Computed values

* SrPb5Te6 in C2/m, -1.5% biaxial strain in the (001) plane: HSE06 longest Sr–X distance (X = first-shell neighbor) 3.300 Å, ε⊥ (normal to the (001) plane) 1.567 %
* Au2 Se4 Sn1 Sr1 in I222: r²SCAN longest Sr–X distance (X = first-shell neighbor) 3.188 Å
* Sr2YTaO6 in P21/c, at 8 GPa: r²SCAN longest Sr–X distance (X = first-shell neighbor) 2.873 Å, relative volume change -4.674 %
* Sr2Mo2CP2 in C2/m, -1% biaxial strain in the (100) plane: r²SCAN longest Sr–X distance (X = first-shell neighbor) 2.812 Å, ε⊥ (normal to the (100) plane) 0.864 %
* Ni1 Pb2 Sr1 in Cmcm, at p = 3 GPa: r²SCAN longest Sr–X distance (X = first-shell neighbor) 3.837 Å, relative volume change -4.945 %
* N6 Sr1 in P2_1/m, uniaxial strain ∥ [100]: +1.5%: r²SCAN longest Sr–X distance (X = first-shell neighbor) 2.983 Å, average lateral strain -0.398 %
* Ge1 O4 Si3 Sr12 in Pm, uniaxial strain ∥ [001]: +3%: r²SCAN longest Sr–X distance (X = first-shell neighbor) 2.617 Å, average lateral strain -0.604 %
* Sr2Nb2O7 in Cmc21, -3% uniaxial strain along [100]: r²SCAN longest Sr–X distance (X = first-shell neighbor) 3.208 Å, average lateral strain 1.319 %